1. LiNi6Si4 (P-6m2): r2SCAN meta-GGA formation energy -0.49 eV/atom
2. rhombohedral LaRbO₂ (R3̄m): r2SCAN meta-GGA formation energy -2.83 eV/atom
3. orthorhombic Zr₂ScSb (Cmcm): r²SCAN+rVV10 formation energy -0.64 eV/atom
4. CdGa2GeO6 (R3): r2SCAN meta-GGA formation energy -1.79 eV/atom
5. orthorhombic RhTi₃N (Cmcm): r2SCAN meta-GGA formation energy -1.21 eV/atom
6. Sr3YMg8(PO4)8 (P3): PBE0 formation energy -2.81 eV/atom
7. orthorhombic AlRhPr (Pnma): r2SCAN meta-GGA formation energy -0.83 eV/atom
8. orthorhombic calcium indium oxide (Pnma): r2SCAN meta-GGA formation energy -2.26 eV/atom
9. tetragonal Sn₂GaNb₅ (I4/mcm): r2SCAN meta-GGA formation energy -0.31 eV/atom
10. orthorhombic SnGaCuS₄ (Imma): HSE06+D3 formation energy -0.61 eV/atom
11. orthorhombic strontium orthogermanate (Pna2₁): HSE06 hybrid DFT formation energy -2.58 eV/atom
12. orthorhombic germanium(II) sulfide: optB86b-vdW formation energy -0.34 eV/atom [measured: formation enthalpy = -69 kJ/mol (298 K)]
13. monoclinic Fe₄Mn₈Y (Cm): r2SCAN meta-GGA formation energy 0.03 eV/atom
14. tetragonal Zr₂BN (P4/mmm): r2SCAN meta-GGA formation energy -1.33 eV/atom
15. Hf3BN2 (Immm): r2SCAN meta-GGA formation energy -1.57 eV/atom
16. tetragonal Sn₂AgSc (P4/mmm): r2SCAN meta-GGA formation energy -0.32 eV/atom